Calculated properties

O6SnTi2 [No. 162] by SevenNet-0 (machine-learned potential) -> polycrystalline shear modulus in the Voigt-Reuss-Hill approximation 88.25 GPa, Hill-averaged Young's modulus 229.6 GPa, elastic constant C11 319.3 GPa, elastic constant C12 144.9 GPa, elastic constant C13 141.2 GPa, elastic constant C33 250.9 GPa